Simulation summary

Calculations on a (01-12)-oriented surface of intermetallic Mg2Ni3Rh (R-3m) (terminated by 2 Ni, with Mg beneath and, on the other side, Mg-terminated, with NiRh beneath) with r2SCAN yield an average surface energy of the two slab faces of 1.80 J/m^2 and an average tensile surface stress (τ11 + τ22)/2 of 1.6 N/m.
With r2SCAN, we obtain for a (100)-oriented surface of C15 CaPt2 (Fd-3m) (Ca-terminated, with 2 Pt beneath and, on the other side, terminated by 2 Pt, with Ca beneath) an average surface energy of the two slab faces of 1.48 J/m^2 and an average tensile surface stress (τ11 + τ22)/2 of 1.8 N/m.
Calculations on a (011)-oriented surface of intermetallic Sc3Mg4Al (Immm) (Mg-terminated, with Sc and Mg beneath and, on the other side, Mg-terminated, with Sc and Al beneath) with r2SCAN yield an average surface energy of the two slab faces of 1.07 J/m^2 and an average tensile surface stress (τ11 + τ22)/2 of 1.1 N/m.
With r2SCAN, we obtain for a (001)-oriented surface of zirconium titanium nitride (ZrTi4N) (C2/c) (Zr-terminated, with Ti beneath and, on the other side, Ti-terminated, with Ti and N beneath) an average surface energy of the two slab faces of 2.36 J/m^2 and an average tensile surface stress (τ11 + τ22)/2 of 1.8 N/m.
With r2SCAN, we obtain for a (110)-oriented surface of titanium zinc carbide (Ti3ZnC) (Pm-3m) (terminated by 2 Ti, with TiZnC beneath and, on the other side, TiZnC-terminated, with 2 Ti beneath) an average surface energy of the two slab faces of 2.79 J/m^2 and an average tensile surface stress (τ11 + τ22)/2 of 1.5 N/m.
With r2SCAN+rVV10, we obtain for a (103)-oriented surface of AlPSe4 (P-42c) (terminated by 2 Se, with Al, half a plane of Se and 2 Se beneath and, on the other side, terminated by half a plane of Se, with 2 Se beneath) an average surface energy of the two slab faces of 0.32 J/m^2 and an average tensile surface stress (τ11 + τ22)/2 of 0.0 N/m.
Calculations on a (10-10)-oriented surface of lanthanum manganese copper phosphide (La2Mn3Cu9P7) (P-6) (CuP-terminated, with Cu and La beneath and, on the other side, Cu-terminated, with P beneath) with r2SCAN yield an average surface energy of the two slab faces of 1.13 J/m^2 and an average tensile surface stress (τ11 + τ22)/2 of 1.5 N/m.
With r2SCAN, we obtain for the (10-14) surface of Co2AuGe4 (R-3m) (ending in Ge over CoGe and, on the other side, ending in Au over Ge) an average surface energy of the two slab faces of 1.12 J/m^2 and an average tensile surface stress (τ11 + τ22)/2 of 0.2 N/m.
Calculations on the (101) surface of Y6GaAl2 (Immm) (ending in Y over Ga and, on the other side, ending in Al over 2 Y) with r2SCAN yield an average surface energy of the two slab faces of 1.22 J/m^2 and an average tensile surface stress (τ11 + τ22)/2 of 0.9 N/m.
With r2SCAN, we obtain for the (100) surface of NbNiGe (Pnma) (ending in Ni over Ge and, on the other side, ending in Nb over Nb) an average surface energy of the two slab faces of 2.44 J/m^2 and an average tensile surface stress (τ11 + τ22)/2 of 2.7 N/m.
Calculations on a (001)-oriented surface of Y5PTe5 (C2/m) (Te-terminated, with Y and Te beneath and, on the other side, Te-terminated, with Te and Y beneath) with r2SCAN+rVV10 yield an average surface energy of the two slab faces of 0.77 J/m^2 and an average tensile surface stress (τ11 + τ22)/2 of 0.7 N/m.
Calculations on a (001)-oriented surface of yttrium chromium silicide (YCr2Si2) (I4/mmm) (Y-terminated, with Si beneath and, on the other side, Si-terminated, with 2 Cr beneath) with r2SCAN yield an average surface energy of the two slab faces of 2.09 J/m^2 and an average tensile surface stress (τ11 + τ22)/2 of -0.5 N/m.
With r2SCAN, we obtain for a (001)-oriented surface of Cd2SnSiP4 (I-4) (terminated by half a plane of P, with CdSi beneath and, on the other side, terminated by half a plane of P, with CdSn beneath) an average surface energy of the two slab faces of 0.91 J/m^2, an energy of occupied surface states above the valence band maximum of 0.34 eV, an energy separation of unfilled surface states below the conduction-band bottom of 0.47 eV and an average tensile surface stress (τ11 + τ22)/2 of 1.2 N/m.
Calculations on a (100)-oriented surface of Ca4GeSe5 (I4) (GeSe-terminated, with CaSe beneath and, on the other side, CaSe-terminated, with CaSe and CaSe beneath) with r2SCAN+rVV10 yield an average surface energy of the two slab faces of 0.62 J/m^2 and an average tensile surface stress (τ11 + τ22)/2 of 0.5 N/m.
Calculations on a (011)-oriented surface of RuSbAs (Pmn2_1) (As-terminated, with As and Ru beneath and, on the other side, Sb-terminated, with Sb and Ru beneath) with r2SCAN yield an average surface energy of the two slab faces of 1.29 J/m^2 and an average tensile surface stress (τ11 + τ22)/2 of 0.9 N/m.
With r2SCAN, we obtain for a (110)-oriented surface of intermetallic Zr5Ga (Cmmm) (Zr-terminated, with Zr and Zr beneath and, on the other side, Zr-terminated, with Ga beneath) an average surface energy of the two slab faces of 1.78 J/m^2 and an average tensile surface stress (τ11 + τ22)/2 of 2.0 N/m.
Calculations on a (0001)-oriented surface of Cr2SeS3 (P3m1) (S-terminated, with Cr, S and Se beneath and, on the other side, S-terminated, with Cr and Se beneath) with r2SCAN+rVV10 yield an average surface energy of the two slab faces of 0.19 J/m^2, a cleavage energy Ecl of 23.6 meV/Å² and an average tensile surface stress (τ11 + τ22)/2 of 0.1 N/m.
With r2SCAN, we obtain for a (01-12)-oriented surface of zirconium ruthenium antimonide (Zr3Ru4Sb) (R-3m) (ZrSb-terminated, with 2 Ru beneath and, on the other side, terminated by 2 Ru, with 2 Zr beneath) an average surface energy of the two slab faces of 2.11 J/m^2 and an average tensile surface stress (τ11 + τ22)/2 of 2.6 N/m.
With r2SCAN, we obtain for a (111)-oriented surface of C15 HfNi2 (Hf-terminated, with Ni beneath and, on the other side, terminated by 3 Ni, with Hf beneath) an average surface energy of the two slab faces of 2.34 J/m^2 and an average tensile surface stress (τ11 + τ22)/2 of 1.6 N/m.
With r2SCAN, we obtain for the (101) surface of Ca5InAl2 (I4/mcm) (ending in half a plane of Ca over In and, on the other side, ending in half a plane of Ca over Al, Ca and Ca) an average surface energy of the two slab faces of 0.77 J/m^2 and an average tensile surface stress (τ11 + τ22)/2 of 0.0 N/m.
With r2SCAN+rVV10, we obtain for a (10-10)-oriented surface of barium platinum antimonide (BaPtSb) (P-6m2) (terminated by half a plane of Ba, with Pt beneath and, on the other side, terminated by half a plane of Ba, with Sb beneath) an average surface energy of the two slab faces of 1.07 J/m^2 and an average tensile surface stress (τ11 + τ22)/2 of -0.6 N/m.
Calculations on a (104)-oriented surface of iridium germanide (Ir4Ge5) (P-4c2) (Ge-terminated, with Ge and Ge beneath and, on the other side, Ge-terminated, with 2 Ge beneath) with r2SCAN yield an average surface energy of the two slab faces of 1.51 J/m^2 and an average tensile surface stress (τ11 + τ22)/2 of 0.7 N/m.
With r2SCAN, we obtain for a (001)-oriented surface of Zn5SeS4 (I-4m2) (terminated by half a plane of Zn, with S, Zn, S, Zn, S, Zn and S beneath and, on the other side, terminated by half a plane of Zn, with Se beneath) an average surface energy of the two slab faces of 0.71 J/m^2 and an average tensile surface stress (τ11 + τ22)/2 of -0.3 N/m.
With r2SCAN, we obtain for a (101)-oriented surface of ytterbium palladium silicide (YbPd2Si2) (I4/mmm) (Yb-terminated, with Pd beneath and, on the other side, Pd-terminated, with Si beneath) an average surface energy of the two slab faces of 1.46 J/m^2 and an average tensile surface stress (τ11 + τ22)/2 of 0.6 N/m.
With r2SCAN, we obtain for a (0001)-oriented surface of magnesium rhodium antimonide (Mg2Rh3Sb2) (R3m) (Sb-terminated, with Rh beneath and, on the other side, Mg-terminated, with Rh and Sb beneath) an average surface energy of the two slab faces of 1.07 J/m^2 and an average tensile surface stress (τ11 + τ22)/2 of 0.8 N/m.
Calculations on a (110)-oriented surface of C15 LaRh2 (LaRh-terminated, with Rh beneath and, on the other side, Rh-terminated, with LaRh beneath) with r2SCAN yield an average surface energy of the two slab faces of 1.73 J/m^2 and an average tensile surface stress (τ11 + τ22)/2 of 1.6 N/m.
Calculations on a (100)-oriented surface of tantalum arsenide (Ta2As) (Pnnm) (TaAs-terminated, with Ta beneath and, on the other side, terminated by 2 As, with TaAs beneath) with r2SCAN yield an average surface energy of the two slab faces of 1.70 J/m^2 and an average tensile surface stress (τ11 + τ22)/2 of 2.2 N/m.
With r2SCAN, we obtain for a (0001)-oriented surface of titanium chromium arsenide (TiCrAs) (P-62m) (Cr3As2-terminated, with Ti3As beneath and, on the other side, Ti3As-terminated, with Cr3As2 beneath) an average surface energy of the two slab faces of 1.60 J/m^2 and an average tensile surface stress (τ11 + τ22)/2 of 0.6 N/m.
With r2SCAN, we obtain for the (10-11) surface of NiNb3S6 (P6322) (ending in half a plane of Nb over S, S, Nb, S and Ni and, on the other side, ending in half a plane of Nb over S, S, Nb, S, S, Nb, S, S, Nb, S and Ni) an average surface energy of the two slab faces of 1.35 J/m^2 and an average tensile surface stress (τ11 + τ22)/2 of 0.6 N/m.
Calculations on a (011)-oriented surface of intermetallic NbVCr (Imma) (VCr2-terminated, with Nb beneath and, on the other side, Nb-terminated, with V beneath) with r2SCAN yield an average surface energy of the two slab faces of 2.96 J/m^2 and an average tensile surface stress (τ11 + τ22)/2 of 1.4 N/m.
With r2SCAN, we obtain for a (0001)-oriented surface of intermetallic ZrCuGa (P6_3/mmc) (CuGa-terminated, with Zr beneath and, on the other side, Zr-terminated, with CuGa beneath) an average surface energy of the two slab faces of 1.85 J/m^2 and an average tensile surface stress (τ11 + τ22)/2 of 0.4 N/m.
With r2SCAN, we obtain for the (0001) surface of HfZr3Ru4 (R-3m) (ending in Zr over Ru, Zr, Ru and Hf and, on the other side, ending in Ru over Zr, Ru and Hf) an average surface energy of the two slab faces of 2.61 J/m^2 and an average tensile surface stress (τ11 + τ22)/2 of 2.7 N/m.